Computed values

| compound | space group | system | functional | remark | ΔE<sub>f</sub> [eV atom⁻¹] |
|---|---|---|---|---|---|
| Al<sub>4</sub>GeO<sub>8</sub> | #12 | - | MACE-MPA-0 (machine-learned potential) | - | -2.86 |
| B2 LuAu | Pm-3m | - | AM05 | doubtful: it includes the strain energy of another functional's geometry | -0.85 |
| YTaC<sub>2</sub> | #166 | - | RPBE | doubtful: it includes the strain energy of another functional's geometry | -0.53 |
| PtAsBr | #156 | ultrathin sheet, number of layers: 1 | PBE+D3(BJ) | - | -0.23 |
| YInN<sub>2</sub> | #141 | - | rVV10 | doubtful: it includes the strain energy of another functional's geometry | -0.80 |
| Sn<sub>2</sub>SiGeS<sub>8</sub> | #5 | - | PET-OMat-S (machine-learned potential) | - | -0.37 |
| cubic Ba1 Hf2 O6 Sr1 | Fm-3m, cubic | - | DFT (PBE) | - | -3.30 |
| ZrSnSSe3 | Cm | - | PBE+D3(BJ) | - | -0.84 |